Simulation summary

La4Ga3Sn (Pmm2), Cd substituting for Ga (site 1 of 3), 1 in 12
functional: HSE
density of states within about 0.4 eV of the Fermi level: 0.739 states/eV per atom

NiRb4O4 (#12)
functional: r2SCAN+rVV10
remark: doubtful: it includes the strain energy of another functional's geometry
formation energy: -1.25 eV/atom